Calculated properties

formula, system, theory, remark, result
"magnesium- and zirconium-codoped wurtzite GaN, with 8.33% and 8.33% of cation sites occupied, respectively", "zero pressure, single Ga40Mg4Zr4N48 SQS realization, lowest switching path found with all atoms free to move independently, 48 f.u.", DFT-LDA, not checked against measurements, energy barrier for polarization reversal 102.6 meV per formula unit
B4 ZnO with 4.17 uncompensated O vacancies per 100 O sites, "no applied stress, Zn48O46 supercell, polarization reversed uniformly by way of the layered hexagonal phase", DFT (PBEsol), not checked against measurements, "energy barrier for polarization reversal 130.8 meV per formula unit; energy of the polarization-reversed state with respect to the starting state, for a fixed dopant arrangement -0.1 meV per formula unit; spontaneous polarization P_s (half the switched charge along c) 86.4 μC cm⁻²"
"calcium- and titanium-codoped wurtzite AlN, with 8.33% and 8.33% of cation sites occupied, respectively", "zero stress, single Al40Ca4Ti4N48 SQS, homogeneous polarization switching via the nonpolar h-BN-like phase", DFT (PBEsol), not checked against measurements, "energy barrier for polarization reversal 146.2 meV per formula unit; energy of the polarization-reversed state with respect to the starting state, for a fixed dopant arrangement 13.8 meV per formula unit; spontaneous polarization P_s (half the switched charge along c) 125.7 μC cm⁻²"
polar orthorhombic (Pca21) HfO2 with Ta on 6.25% of the cation sites and N on 3.12% of the anion sites, "stress-free, one quasi-random Hf30Ta2O62N2 cell, lowest unconstrained path found for polarization reversal in 32 formula units", HSE06 on r²SCAN+rVV10 geometries, not checked against measurements, energy barrier for polarization reversal 71.4 meV per formula unit
polar orthorhombic HfO2 containing Si on 3.12% of cation sites and uncompensated V_O on 3.12% of O sites, "zero pressure, single Hf31SiO62 SQS realization, lowest switching path found with all atoms free to move independently, 32 f.u.", HSE06 on r²SCAN+rVV10 geometries, not checked against measurements; the saddle is unconfirmed; a path that begins at a vacancy wasn't tried, energy barrier for polarization reversal 39.1 meV per formula unit
polar Pca2₁ phase of HfO2 with 6.25 cat.% Cd and compensating vacancies on 3.12% of O sites, "stress-free, one Hf30Cd2O62 SQS, homogeneous ferroelectric reversal, oxygen shifting across the cation planes via the Pbcm phase", r²SCAN+rVV10, not checked against measurements, "energy barrier for polarization reversal 155.7 meV per formula unit; energy of the polarization-reversed state with respect to the starting state, for a fixed dopant arrangement 0.1 meV per formula unit; spontaneous polarization P_s (half the switched charge along c) 63.6 μC cm⁻²"
polar Pca2₁ phase of ZrO2 with 3.12 cat.% Gd and 3.12 cat.% Nb, "all stresses relaxed to zero, one SQS model Zr30GdNbO64, homogeneous (not domain-wall) switching with polar and spacer layers swapped", DFT (r2SCAN), not checked against measurements; another path to the same state is lower, energy barrier for polarization reversal 71.8 meV per formula unit
"calcium- and titanium-codoped wurtzite AlN, with 12.5% and 12.5% of cation sites occupied, respectively", "zero pressure, single Al36Ca6Ti6N48 SQS realization, lowest switching path found with all atoms free to move independently, 48 f.u.", r²SCAN+rVV10, not checked against measurements, energy barrier for polarization reversal 58.1 meV per formula unit
HfO2 in the polar orthorhombic Pca2_1 phase, "(011) thin film, -3% biaxial misfit strain, collective polarization reversal passing through the tetragonal structure", r²SCAN+rVV10, not checked against measurements, energy barrier for polarization reversal 68.3 meV per formula unit; spontaneous polarization P_s (half the switched charge along c) 59.9 μC cm⁻²; out-of-plane P_s 43.6 μC cm⁻²
polar Pca2₁ phase of Hf0.5Zr0.5O2 with 3.12 cat.% Mg and compensating vacancies on 1.56% of O sites, "(001) film, 0% biaxial strain, Zr16Hf15MgO63 SQS cell, homogeneous polarization switching with polar and spacer layers interchanged", DFT-LDA, not checked against measurements, "energy barrier for polarization reversal 52.4 meV per formula unit; energy of the polarization-reversed state with respect to the starting state, for a fixed dopant arrangement 20.0 meV per formula unit; spontaneous polarization P_s (half the switched charge along c) 52.7 μC cm⁻²"
wurtzite AlN with Mg on 16.7% of the cation sites and Ta on 8.33% of the cation sites, "(0001) film at -1% biaxial strain, one quasi-random Al36Mg8Ta4N48 cell, uniform polarization reversal through the layered hexagonal structure", DFT (r2SCAN), not checked against measurements, "energy barrier for polarization reversal 399.7 meV per formula unit; energy of the polarization-reversed state with respect to the starting state, for a fixed dopant arrangement 6.6 meV per formula unit; spontaneous polarization P_s (half the switched charge along c) 132.2 μC cm⁻²"
"polar orthorhombic (Pca21) ZrO2 with La on 3.12% of the cation sites, Al on 3.12% of the cation sites and compensating vacancies on 1.56% of the O sites", "stress-free, one quasi-random Zr30LaAlO63 cell, uniform polarization reversal through the tetragonal structure", DFT-LDA, not checked against measurements, "energy barrier for polarization reversal 25.3 meV per formula unit; energy of the polarization-reversed state with respect to the starting state, for a fixed dopant arrangement 18.6 meV per formula unit; spontaneous polarization P_s (half the switched charge along c) 50.0 μC cm⁻²"